PBEsol gives triclinic SnHgCd2Te4 [P1] a heat of formation of -0.2 eV/atom.

PBEsol predicts that orthorhombic Mo$_4$Co$_2$NiRu [Pmm2, no. 25] has a heat of formation of 0.0 eV/atom.

HSE06 predicts that cubic NaLaRuH$_6$ [F$\bar{4}$3m, no. 216] (remark: doubtful: it includes the strain energy of another functional's geometry) has a heat of formation of -0.6 eV/atom.

optB88-vdW gives tetragonal CsNa$_2$PO$_4$ [I$\bar{4}$2m, no. 121] a heat of formation of -2.3 eV/atom.

SevenNet-0 (machine-learned potential) predicts that orthorhombic Mo$_2$Co$_2$Al [Immm, no. 71] has a heat of formation of -0.1 eV/atom.

rev-vdW-DF2 predicts that trigonal ordered SnS$_{1.5}$Te$_{0.5}$ [P3m1, no. 156] has a heat of formation of -0.4 eV/atom.

mBEEF predicts that rhombohedral LiAuH$_2$ [R$\bar{3}$m, no. 166] has a heat of formation of -0.3 eV/atom.

r2SCAN+D3(BJ) predicts that CsK2Au3Sb2 [R-3m] has a heat of formation of -0.6 eV/atom.

TM gives Y2Hf2Ni3 [R-3m] (remark: doubtful: it includes the strain energy of another functional's geometry) a heat of formation of -0.3 eV/atom.

PBEsol predicts that Mg3SiO [Pm-3m] has a heat of formation of -1.1 eV/atom.

PBEsol predicts that cubic TbPtAs [F$\bar{4}$3m, no. 216] has a heat of formation of -1.1 eV/atom.

PBEsol gives rhombohedral Ag$_2$F$_3$ [R$\bar{3}$c, no. 167] (R$\bar{3}$ starting geometry) a heat of formation of -1.0 eV/atom.